DFT results

[HSE06@PBE] Cd3TeO6 (space group P21/c), N substituting for O (site 2 of 3), 4.17% N: theoretical widest gap near the Fermi level = 1.653 eV, theoretical gap between filled and empty levels = 1.653 eV, net spin moment of the cell = 1 μB, largest spin moment on one atom = 0.266 μB
[r2SCAN meta-GGA] Cd5STe4 (space group R3m), (11-20) face, film thickness 9.2 Å (remark: doubtful: it includes the strain energy of another functional's geometry): surface energy = 0.24 J/m2
[GGA-PBE] WMo2S2Se4, sheet: ionization potential = 5.41 eV
[GGA-PBEsol] Sn2ZnMg3O8 (space group R-3m), Sb replacing Sn, site fraction 1/4: theoretical widest gap near the Fermi level = 0.688 eV, theoretical gap between filled and empty levels = 0.000 eV
[DFT-LDA] BN (boron nitride) (space group P-6m2), 2D sheet, layer count 1: hole mass (harmonic mean over directions) = 0.615 m_e
[DFT-LDA] GeSSe (space group P3m1), 2D sheet, 2-layer stack: work function = 5.99 eV
[r2SCAN meta-GGA] CeB6 (space group Pm-3m), (111) surface, 4.7 Å film: largest spin moment on one atom = 0.894 μB
[r2SCAN+D3(BJ)-ATM] SnCs4GeICl11 (space group Cm): electron effective mass = 0.56 m_e
[WC] InScN2 (space group I41/amd): electron effective mass = 0.21 m_e
[DFT-LDA] Mo2S3Se (space group C2/m), sheet, 2 layers: ionization potential = 5.27 eV
[r2SCAN+rVV10] Ga3In2AlP6 (space group Cm) (remark: doubtful: it includes the strain energy of another functional's geometry): energy of mixing from InGaP2 and AlGaP2 in the Cm structure = 12.07 meV/atom
[r2SCAN meta-GGA] Ga6N3P2As (space group P3m1), Mg replacing Ga (site 1 of 6), doped with 16.7% magnesium: density of states within about 0.4 eV of the Fermi level = 0.142 states/eV per atom
[PET-OMat-S (machine-learned potential)] GaInAs2 (space group P3m1), neutral antisite In on the As sublattice (next to 3 Ga and 1 In), supercell size: 36 atoms, reference: pure elements: formation energy = 1.82 eV
[DFT-LDA] CSi3 (space group Pm): density of states within about 0.4 eV of the Fermi level = 0.183 states/eV per atom
[GGA-PBE] RuWTa2 (space group P4/mmm) (remark: doubtful: it includes the strain energy of another functional's geometry): formation energy = -0.27 eV/atom
[DFT-LDA] AlInO3 (space group C2/m), (100) face, film thickness 19.2 Å: theoretical smallest direct gap = 2.243 eV
[PBE0@PBE] MgZnO2 (space group R-3m), (11-20) surface, 6.0 Å film: ionization potential = 6.68 eV
[HSE06@PBE] gamma-In2S3 (space group P-3m1): theoretical band gap = 1.26 eV [measured: In2S3 (γ, P-3m1): optical gap = 1.88 eV (300 K, As-doped, absorption)]
[DFT-LDA] zincblende tin carbide: bulk modulus = 143 GPa
[PW91] BiCuTeSe (space group Pmc21), (010) face, film thickness 13.1 Å (remark: doubtful: it includes the strain energy of another functional's geometry): surface energy = 0.14 J/m2
[DFT-LDA] SnSiS4 (space group P-4m2): theoretical band gap = 1.00 eV
[GGA-PBE] MgC2 (magnesium acetylide) (space group I4/mmm), (001) face, film thickness 11.3 Å: mean distance to the nearest neighbour = 1.572 Å, distance between the film's outermost nuclei = 9.725 Å, shortest distance between two atoms = 1.259 Å
[DFT-LDA] GaInN2 (space group P3m1), neutral N interstitial, 36-atom cell: net spin moment of the cell = 1.074 μB, largest spin moment on one atom = 0.424 μB
[PBE0@PBE] SnSi5 (space group Cm): theoretical band gap = 1.52 eV